Simulation summary

rhombohedral Sr2CaCd2As2Se2 [R-3m, #166]
functional: r2SCAN+rVV10
modulus of elasticity in shear: 33 GPa
Young modulus: 81 GPa

orthorhombic BaSiN2 [Cmce, #64]
functional: r²SCAN
bulk elastic modulus: 103 GPa

tetragonal V6TcRh [I4/mmm, #139], (104) surface
functional: r²SCAN
E_vac − EF: 4.0 eV

tetragonal Cs2Hg [P42/mnm, #136]
functional: r²SCAN
ρ_calc: 3.34 g/cm³
energy relative to competing phases: 53 meV atom⁻¹
cohesive energy of the solid: 0.72 eV atom⁻¹
electronic DOS g(EF): 0.66 per eV per atom

LiSr2IrO6 [I4/m]
functional: r²SCAN
remark: the magnetic order is undecided
largest site-resolved magnetic moment: 0.76 Bohr magnetons
μ0M: 0.19 T
energy change from FM to the most stable non-FM ordering: 3 meV per magnetic atom

Ge3Si5 [Pmma]
functional: the study of doping limits (r2SCAN+rVV10, against HSE06's band edges)
p-type Fermi-level pinning energy above the valence-band maximum: -1.57 eV
upper limit of the Fermi level under n-type doping, measured down from the CBM: -1.10 eV

KSr2YPtZn3 [P3m1]
functional: r²SCAN
formation energy from the elements: -0.5 eV atom⁻¹

monoclinic CsInS2 [C2/c, #15], (110) surface
functional: r²SCAN
surface energy σ: 0.3 J/m2

orthorhombic MnFe [Pmma, #51]
functional: r²SCAN
ρ_calc: 6.88 g/cm³
energy relative to competing phases: 138 meV atom⁻¹
cohesive energy of the solid: 3.81 eV atom⁻¹
electronic DOS g(EF): 0.57 per eV per atom

trigonal Co5Ge [P-3m1, #164], (0001) surface
functional: r²SCAN
surface energy σ: 1.9 J/m2

cubic Mn2Pt6B [Fm-3m, #225]
functional: r²SCAN
modulus of elasticity in shear: 58 GPa
Young modulus: 159 GPa

rhombohedral KCu3S2 [R-3m, #166]
functional: r²SCAN
formation energy from the elements: -0.5 eV atom⁻¹